Calculated properties

monoclinic ZrO2 (P21/c) (+3% biaxial strain in the (001) plane, other dimensions held) was studied in DFT-PBE (remark: doubtful), where its harmonic mean of the directional hole effective masses equals 2.574 m_0.

AuCu5Sn6 (#12) (-1.5% biaxial strain in the (010) plane) was studied in DFT-PBE, where its cell parameter a equals 12.47 Å, its cell parameter along the b axis equals 4.282 Å, its unit-cell parameter c equals 8.902 Å, its crystallographic density Dx equals 8.576 g/cm^3, its avg. NN distance rNN equals 2.612 Å and its minimum distance from Cu to its nearest neighbors equals 2.489 Å.

Within hybrid DFT (HSE06), InAgSi2O6 (#121) (at 12 GPa) is found to have a calculated smallest valence-to-conduction band gap at the same k-point of 2.975 eV.

Within DFT (LDA), PbGeBi2 (R3m) is found to have an average DOS within approximately ±0.2 eV of the Fermi level of 0.500 states/eV per atom and an average vF of 7.377 10⁵ m/s.